Simulation summary

Task: estimate the DFT (r2SCAN) result for Ba<sub>2</sub>InSn (space group P2<sub>1</sub>/m).
Answer: convex hull distance ΔE<sub>hull</sub> 17 meV atom⁻¹, cohesive energy 3.16 eV atom⁻¹, mass per unit volume 5.15 g/cc and ΔE<sub>f</sub> with SOC -0.735 eV atom⁻¹

Task: estimate the r2SCAN+U+rVV10 result for Br<sub>8</sub>KPb<sub>2</sub>Ti (space group P-1).
Answer: titanium site moment 0.88 μB